When the reaction Ru(dmbd)(CO)3 → C9H9O3Ru* + H* (dissociative adsorption; dmbd = 2,3-dimethylbutadiene) on ruthenium (0001) surface with a quarter monolayer of oxygen adsorbed at hcp sites in a (2×2) pattern (1.01 nm² slab cell) is calculated with transition-state theory on RPBE//r2SCAN+rVV10 (remark: r2SCAN+rVV10 missed its lab check on barriers; a higher saddle may lie on the way), the log k (base 10, s⁻¹) referenced to the adsorbed state, T = 100 °C is -12.2, the log k (base 10, s⁻¹) referenced to the adsorbed state, T = 200 °C is -6.8, the log k (base 10, s⁻¹) referenced to the adsorbed state, T = 300 °C is -3.4 and the log k (base 10, s⁻¹) referenced to the adsorbed state, T = 400 °C is -0.9.

We ran r2SCAN ΔSCF on a substitutional magnesium impurity at the silicon site paired with a substitutional magnesium impurity at the silicon site (Mg_Si–Mg_Si) in alpha-quartz SiO2 (P3_221) (charge -2, atom: O with 1 O at 1.50 Å and 2 Mg at 1.99 to 2.03 Å, 1.7 Å from the defect) (remark: such values missed their lab check; less sure, as charge may have moved towards the hole) and found that its change in oxygen 1s binding energy from its perfect-crystal value is -1.79 eV and its final-state contribution to the O 1s core-level shift relative to the perfect crystal is -0.60 eV.

We ran DFT-r2SCAN on a vacancy of In next to interstitial H in InGaZnO4 (P2/m) (Ga and Zn ordered in rows, charge -2, Cs symmetry, local vibrational mode: the 3rd highest of 3, a bend or wag of H across its bond to O) and found that its fractional contribution of the defect's hydrogen atom to the kinetic energy of the mode is 0.89 and its squared amplitude of the normalised mass-weighted eigenvector on one O atom at a distance of 0.98 Å from the defect H is 0.07.

We ran PW6B95-D3(BJ)//ωB97X-D3(BJ) on the gas-phase addition MoO2F2 + HCHO → Mo(HCOO)(OH)F2 (remark: not checked against measurements) and found that its singlet TS enthalpy at 298 K with respect to the isolated reactants (step 1 of 2) is 41.3 kJ mol⁻¹.

When vanadium in an interstitial position in Si-I (minimum-energy configuration at every charge state) is calculated with DD-r2SCAN (remark: the spin is unsure), the relaxation volume of the defect with charge 0 is 4.4 Å³, the formation energy sensitivity to equibiaxial tensile strain in the (001) plane for the defect with charge 0, ∂E_form/∂ε is -34 meV/% and the ∂E_form/∂ε for [110] uniaxial loading with free lateral relaxation, tensile strain positive, charge 0 is -16 meV/%.

When MoO2Cl2 adsorbed on a full inhibitor layer of butanal (bound by butanal → C4H7O* + ½ H2; 5.6 per nm²), less one molecule per cell, on bare TiN(100) (1.78 nm² cell) is calculated with r2SCAN+rVV10, the d_min(Cl_molecule–Ti_surface) is 2.70 Å, the d_min(Mo_molecule–O_inhibitor) is 2.16 Å, the d_min(O_molecule–Ti_surface) is 1.86 Å, the h(Mo) of the precursor above the uppermost heavy atom of the unperturbed layer is -3.4 Å and the net Bader charge of the adsorbed molecule is -0.67 e.

When palladium diffusing interstitially in o-HfO2 (Pca2_1) (path: the lowest for long-range travel along one line, charge +2) is calculated with DFT-HSE06 (remark: a rival form or path lies close; not checked against measurements), the migration volume (positive if pressure raises the barrier) is 6.1 Å³, the rate of change of the diffusion barrier with equibiaxial tensile strain in the (001) plane is -72 meV/% and the strain derivative of the migration barrier for uniaxial stress along [100] (tensile strain positive) is -41 meV/%.

We ran DFT-r2SCAN on tungsten in an interstitial position (W_i) in 4H-SiC (P6_3mc) (spin-polarized, total moment 1 μB at charge state +1 and 0 μB at charge state 0) (remark: such barriers missed their lab check, and real ones can be far lower) and found that its classical electron trapping barrier from configuration-coordinate potential energy curves, defect charge +1 before capture is 0.40 eV, its electron capture barrier from Marcus theory (initial charge state +1) is 0.25 eV and its hole capture barrier from Marcus theory (initial charge state 0) is 0.85 eV.

When monoclinic (P21/c) HfO2 with Ti on 6.25% of the cation sites (clamped to the polar phase's (001) plane at -1% biaxial strain, in its own lowest orientation, one quasi-random Hf30Ti2O64 cell) is calculated with DFT-PBEsol (remark: not checked against measurements), the smallest pseudocubic lattice constant is 4.949 Å, the second-longest pseudocubic lattice parameter is 5.167 Å and the longest pseudocubic lattice constant is 5.285 Å.

We ran detailed balance with unit sticking on optB88-vdW//rev-vdW-DF2 on CH3NCH2 adsorbed on Mo(111) (remark: the same calculation in rev-vdW-DF2 missed its lab check on binding energies) and found that its log10 of the desorption rate constant in s⁻¹ at 200 °C is -6.5, its log10 of the desorption rate constant in s⁻¹ at 300 °C is -2.3 and its log10 of the desorption rate constant in s⁻¹ at 400 °C is 0.6.

We ran r2SCAN+rVV10 + transition-state theory with a kT/h prefactor on a Si dangling bond (backed by three Si, a centre of the Pb family) near the interface of SiO2 on strained Si0.75Ge0.25(110), lattice-matched in-plane to Si (0.9 Å into the Si0.75Ge0.25 from interface 1, total charge 0, reaction: Si• + H2O → Si-OH + H) (remark: one path at one site in one model; the bonds that change differ from those named; the released atom ends up bonded, not free; not checked against measurements) and found that its zero-point-corrected log10 of the reverse reaction rate in s⁻¹ at 125 °C is 4.9 and its zero-point-corrected log10 of the reverse reaction rate in s⁻¹ at 400 °C is 8.4.

We ran r2SCAN + a wind-force scattering model on the hop of a single Zn impurity into an adjacent Rh vacancy in Rh (Fm-3m) (d = 2.69 Å, Δ(x, y, z) = (0, 0.5, 0.5) in fractional coordinates) (remark: this method missed its lab check; its sign is often wrong in transition metals) and found that its electron-wind coefficient K = Z*_wind ρ for current along the jump (negative for a push along the electron flow) is 30 μΩ cm.

We ran RPBE on atomic N adsorbed on θ-TaN(0001), with a full layer of NH in the places of the next N (coverage 1.12 per nm²) (remark: an idealized termination; a bond of the surface opens) and found that its length of the shortest adsorbate-to-surface N-Ta bond is 2.11 Å.

We ran DFT-r2SCAN on As1 La1 Rh1 (I4_1md) (cell and coordinates from the r²SCAN meta-GGA) and found that its Sharvin conductance per unit area through the (001) plane is 0.252 ×10¹⁵ S/m², its Sharvin conductance per unit area through the (100) plane is 0.334 ×10¹⁵ S/m², its Sharvin conductance per unit area through the (110) plane is 0.395 ×10¹⁵ S/m², its Sharvin conductance per unit area through the (101) plane is 0.339 ×10¹⁵ S/m² and its Sharvin conductance per unit area through the (111) plane is 0.393 ×10¹⁵ S/m².

When a substitutional aluminum impurity at the silicon site (Al_Si) in β-Si3N4 (charge -1, Cs symmetry, atom: the defect's Al, with 4 N as neighbours) is calculated with PBEsol at r2SCAN's lattice, the highest local vibrational mode (LVM) frequency with only this atom allowed to move is 534 cm⁻¹.

We ran rev-vdW-DF2 on one aluminum atom incorporated substitutionally on the titanium sublattice 4.5 Å beneath the C49-TiSi2(021) surface terminated by silicon (axes a < c < b) (remark: this method missed its lab check on pure metals; the real surface would probably be partly covered by its own adatoms; metastable, as a structure with a displaced host atom lies lower) and found that its Al-for-Ti substitution energy vs. solid aluminum and titanium is 3.41 eV.

When pseudomorphic Cu/Ir(100) is calculated with DFT-PBEsol (remark: the same calculation in r2SCAN+rVV10 missed its lab check on wetting), the ΔEf (ML 1) per atom vs. unstrained bulk metal, negative for wetting is -0.53 eV, the differential formation energy per atom of monolayer 2 (reference: unstrained bulk metal) is 0.07 eV, the differential formation energy per atom of monolayer 3 (reference: unstrained bulk metal) is 0.00 eV, the formation energy of the first monolayer per unit area, from the bulk metal and the bare substrate is -1.15 J/m^2, the binding energy per atom of the first monolayer relative to free atoms (positive = bound) is 4.60 eV and the energy of the substrate-capped first monolayer relative to the uncapped overlayer, per film atom is 1.14 eV.

When a two-atom system of uncharged Ge and Tl in free space (lowest electronic state found, unrestricted calculation) is calculated with scalar-relativistic r2SCAN, the expectation value of the S² operator with the atoms 0.35 Å apart is 1.76, the expectation value of the S² operator with the atoms 0.4 Å apart is 0.75, the expectation value of the S² operator with the atoms 0.45 Å apart is 0.76, the expectation value of the S² operator with the atoms 0.5 Å apart is 0.76, the expectation value of the S² operator with the atoms 0.6 Å apart is 0.75 and the expectation value of the S² operator with the atoms 0.7 Å apart is 0.75.

We ran DFT-PBEsol on O-deficient orthorhombic Pca2_1 ZrO2 with uncompensated vacancies on 3.12% of the O sites (Zr32O62 periodic cell, no epitaxial constraint, relaxed lattice) (remark: not checked against measurements) and found that its BH is 198 GPa and its modulus of rigidity (Hill average) is 101 GPa.

When the reaction Al-O + H2O → Al-OH + H-O of one molecule with one Al-O bond in amorphous Al2O3 (at one 1.72 Å bond picked for a low transition state, with the attacked Al bonded to 4 O, and the leaving O to 3 Al at angles of 127° and 148° to the bond) is calculated with rev-vdW-DF2 on r2SCAN+rVV10 geometries (remark: the same calculation in r2SCAN+rVV10 missed its lab check on reaction energies; a learned potential made the glass; other bonds change too; the search is unsure in glasses with a metal; the attacked bond doesn't fully break; includes a lasting rearrangement of the glass), the product-state energy with the free molecule plus empty glass as the zero of energy (negative = more stable) is -0.57 eV.

When the second intermediate in the aqueous cleavage of the Ge-Si bond of Ge(SiH3)(OH)2-SiH3 (a cluster model of SiGe) by HF2⁻ (no further explicit waters, etchant at 1 mol/L, associative path; at this point: with the bond broken and a new group on the center) is calculated with B3LYP-D4/C-PCM, the Ge–Si(leaving group) distance is 4.054 Å, the length of the new Ge-F bond is 1.798 Å and the ∠(new ligand–central atom–leaving group) is 107 °.

We ran DFT-HSE06 on Ti on Hf's site in a stack of orthorhombic Hf0.5Zr0.5O2 between TiN(111) electrodes with 5.6 more O per nm² (7.7 Å from the electrode's outer plane at interface 1, in the orthorhombic Hf0.5Zr0.5O2, at a site bonded to 7 O, 6.3×10¹³ per cm²) (remark: one site in one model; includes a false magnetism of the electrode) and found that its defect charge state q at the Fermi level of the electrode is -1 e, its number of electrons transferred from the defect to the electrode (Bader) is -0.39, its nearest-neighbour distance of the Ti atom (Ti–O) is 2.03 Å and its Bader charge of the Ti atom is 2.11 e.

We ran DFT-r2SCAN on a Si vacancy near the Si3N4/Si(001) interface (at a depth of 2.5 Å in the Si from interface 2, site bound to 4 Si, Fermi energy at the Si valence band edge, Si as reference state) (remark: one site in one model; includes a wider rearrangement of the stack; not converged with the cell's size; not checked against measurements) and found that its formation energy (q = -1) is 2.05 eV.

When one Ta atom on free-standing monolayer 1H-WSe2 with one W vacancy (where it lands from above) is calculated with r2SCAN+rVV10 (remark: this method missed its lab check), the height above the mid-plane of the sheet is 0.00 Å.

When an O atom (bonded to 1 Ga and 3 Zn; to 1 Ga and 2 Zn without the defect; 3.96 Å from the defect) at an O vacancy (charge +2; the missing O was bonded to 1 In and 3 Zn; nearest metals Zn at 2.2 Å, In at 2.3 Å, Zn at 2.5 Å, Zn at 2.5 Å and Zn at 3.4 Å) in amorphous 3:1:2 indium-gallium-zinc oxide is calculated with DFT-r2SCAN (remark: such values missed their lab check; a learned potential made the glass), the ¹⁷O C_Q is 5.30 MHz and the quadrupolar asymmetry is 0.18.

We ran r2SCAN + transition-state theory on hydrogen interstitial defect in a-In-Zn-O, In/Zn = 2/1 (sample #3, 168 atoms) (remark: a learned potential made the glass; not checked against measurements) and found that its hydrogen/deuterium diffusion coefficient ratio, DH/DD, at 100 °C is 2.3, its hydrogen/deuterium diffusion coefficient ratio, DH/DD, at 200 °C is 1.9, its hydrogen/deuterium diffusion coefficient ratio, DH/DD, at 300 °C is 1.7 and its hydrogen/deuterium diffusion coefficient ratio, DH/DD, at 400 °C is 1.6.

We ran ωB97X-D3(BJ) on gaseous SnMeCl3⁺ (doublet, cation of: trichloro(methyl)tin) and found that its Hirshfeld partial charge on tin is 0.70 e, its methyl ligand Hirshfeld charge q(Me) is 0.33 e, its Hirshfeld net atomic charge on each chlorine is -0.01 e, its Hirshfeld Nα − Nβ for the Sn atom is 0.14, its Hirshfeld spin population ρs(CH₃) is 0.65 and its Hirshfeld atomic spin population of each Cl is 0.07.

When the O-site N dopant in amorphous InGaZnO (In/Ga/Zn = 1/2/1) is calculated with DFT-r2SCAN (remark: a learned potential made the glass; not checked against measurements, and a related check on crystals missed), the σ[ε(+1/-1)], site-to-site is 0.21 eV and the site-to-site spread (1σ) in the (+1/-1) defect level position above Ev is 0.23 eV.

We ran r2SCAN-D4//ωB97X-D3(BJ) on the Fe(CO)3 + I channel of gas-phase FeI(CO)3 dissociation (remark: not checked against measurements; a ground state's spin is unsure) and found that its BDE(0 K) is 2.44 eV.

We ran HSE06 on r2SCAN geometries on an O atom (bonded to 3 In; to 3 In and 1 Zn without the defect; 3.37 Å from the defect) at an O vacancy holding one H (charge -1; as H on metal; the missing O was bonded to 1 In, 2 Ga and 1 Zn; nearest metals Ga at 1.3 Å, In at 1.7 Å, Zn at 2.7 Å, Ga at 3.1 Å and Zn at 3.3 Å) in amorphous 2:1:3 indium-gallium-zinc oxide (remark: such values missed their lab check; a learned potential made the glass; metals trap two of the electrons, and in HSE06 such forms are almost never as stable as charge +1) and found that its ¹⁷O C_Q is 3.55 MHz.

We ran DFT (LDA) on the rutile polymorph of TiO2 ((001) layer locked in plane to the IrO2 lattice, P42/mnm space group, parent rutile cell with b ≥ a) (remark: not checked against measurements) and found that its lattice constant a is 4.440 Å, its b-axis length is 4.440 Å, its c lattice parameter is 2.972 Å and its V_cell/Z is 29.29 Å³.

When an O atom (bonded to 2 In and 2 Ga; 3.56 Å from the defect) at interstitial H (charge +1; as a hydroxyl; nearest metals In at 2.6 Å, In at 2.8 Å, Ga at 2.8 Å, In at 2.9 Å and Ga at 3.1 Å) in amorphous In-Ga-Zn oxide (In:Ga:Zn = 2:1:1) is calculated with DFT-r2SCAN (remark: such values missed their lab check; a learned potential made the glass), the ¹⁷O C_Q is -3.13 MHz and the quadrupolar asymmetry is 0.70.